monoclinic InAu2SnBi in No. 12, (010) slab, 4.4 Å thick film
functional: PBEsol
mean nearest-neighbour distance: 2.748 Å
film thickness (nucleus to nucleus): 5.695 Å
minimum atomic pair distance r_min: 2.716 Å

rhombohedral CsLaTe2 in No. 160, (11-20) slab, 7.0 Å thick film
functional: HSE06
mean nearest-neighbour distance: 3.265 Å
film thickness (nucleus to nucleus): 5.522 Å
minimum atomic pair distance r_min: 3.052 Å

trigonal FeCo3Ni2 in No. 156, (11-20) slab, 3.7 Å thick film
functional: PBEsol
mean nearest-neighbour distance: 2.316 Å
film thickness (nucleus to nucleus): 2.386 Å
minimum atomic pair distance r_min: 2.219 Å

orthorhombic CrCo2 in No. 63, (010) slab, 12.8 Å thick film
functional: r2SCAN
remark: doubtful
mean nearest-neighbour distance: 2.427 Å
film thickness (nucleus to nucleus): 11.62 Å
minimum atomic pair distance r_min: 2.420 Å

K2N2Cl, (010) film, about 8 Å thick (on the ordered crystal's own axes), with Na for the outermost K
functional: PBEsol
mean nearest-neighbour distance: 2.033 Å
out-of-plane distance between the outermost atoms: 6.003 Å
separation between a replacement atom and the closest atom in the rest of the thin film: 2.478 Å

trigonal Co2N in No. 162, (11-20) slab, 6.9 Å thick film
functional: PBEsol
remark: doubtful
mean nearest-neighbour distance: 1.820 Å
film thickness (nucleus to nucleus): 5.734 Å
minimum atomic pair distance r_min: 1.772 Å

InBi3Te4 in I4/mmm, (100) surface, 9.6 Å film
functional: r2SCAN
mean nearest-neighbour distance: 3.140 Å
film thickness (nucleus to nucleus): 6.354 Å
minimum atomic pair distance r_min: 3.112 Å

tetragonal CdHgS2 in No. 115, (100) slab, 10.4 Å thick film
functional: HSE06
mean nearest-neighbour distance: 2.504 Å
film thickness (nucleus to nucleus): 8.655 Å
minimum atomic pair distance r_min: 2.458 Å

tetragonal YGa6 in No. 125, (101) slab, 4.6 Å thick film
functional: PBEsol
mean nearest-neighbour distance: 2.518 Å
film thickness (nucleus to nucleus): 4.514 Å
minimum atomic pair distance r_min: 2.389 Å

AgBGeO4 in I-4, (100) surface, 9.7 Å film
functional: r2SCAN
mean nearest-neighbour distance: 1.624 Å
film thickness (nucleus to nucleus): 12.45 Å
minimum atomic pair distance r_min: 1.325 Å

trigonal Sn2NiF6 in No. 147, (10-10) slab, 5.1 Å thick film
functional: HSE06
mean nearest-neighbour distance: 2.040 Å
film thickness (nucleus to nucleus): 3.320 Å
minimum atomic pair distance r_min: 1.968 Å

tetragonal Zr5Fe4Rh in No. 123, (101) slab, 6.2 Å thick film
functional: PBEsol
mean nearest-neighbour distance: 2.579 Å
film thickness (nucleus to nucleus): 5.134 Å
minimum atomic pair distance r_min: 2.452 Å

ZrNb3CN3 in P3m1, (11-20) surface, 7.6 Å film
functional: r2SCAN
mean nearest-neighbour distance: 2.109 Å
film thickness (nucleus to nucleus): 6.158 Å
minimum atomic pair distance r_min: 1.964 Å

monoclinic LaSeO3F in No. 11, (010) slab, 14.7 Å thick film
functional: HSE06
mean nearest-neighbour distance: 1.910 Å
film thickness (nucleus to nucleus): 13.37 Å
minimum atomic pair distance r_min: 1.663 Å

Ta2NbC3 in Cmcm, (001) surface, 6.7 Å film
functional: r2SCAN
mean nearest-neighbour distance: 2.157 Å
film thickness (nucleus to nucleus): 4.680 Å
minimum atomic pair distance r_min: 2.078 Å

tetragonal Ir4CoAl5 in No. 123, (110) slab, 8.4 Å thick film
functional: PBEsol
mean nearest-neighbour distance: 2.507 Å
film thickness (nucleus to nucleus): 6.593 Å
minimum atomic pair distance r_min: 2.377 Å